We ran r²SCAN on a Ge1 Pd4 Sb1(110) slab [Pnma] and found that its work function is 4.63 eV.

We ran r2SCAN+rVV10 on an Ag2 Se1 Te2(20-1) slab [R-3m] and found that its work function is 5.30 eV.

When an Au1 O2 Pd1(10-1) slab [C2/m] is calculated with r²SCAN, the work function is 6.14 eV.

When a Bi1 O2 Y2(101) slab [I4/mmm] is calculated with r²SCAN, the work function is 3.94 eV.

We ran r2SCAN+rVV10 on the (42-1) surface of Ag3BiSe4 [C2/m] and found that its work function is 4.99 eV.

When a L12 VIr3(211) slab is calculated with GGA-PBEsol, the work function is 4.95 eV.

We ran r2SCAN+rVV10 on a Nd2 Sb4 Zn1(113) slab [P-4m2] and found that its work function is 4.37 eV.

We ran r²SCAN on a Co3 Si1(30-31) slab [P6_3/mmc] and found that its work function is 4.62 eV.

We ran r²SCAN on the (130) surface of V5AlC2 [Cmcm] and found that its work function is 4.55 eV.

We ran r²SCAN on an Al1 Tb1(010) slab [Cmcm] and found that its work function is 2.66 eV.

When an Al1 C3 Nb4(10-12) slab [P6_3/mmc] is calculated with GGA-PBEsol, the work function is 3.64 eV.

When a Bi3 O2 Sr7(110) slab [I4/mmm] is calculated with r2SCAN+rVV10, the work function is 2.50 eV.